Pb₂TiSnO₆ in No. 25 was studied in GGA-PBE, where its electron band mass equals 0.60 m0.
Within PET-OMat-S (machine-learned potential), RhAl₂Ni in No. 156 is found to have an average volume per atom of 14 Å³ per atom.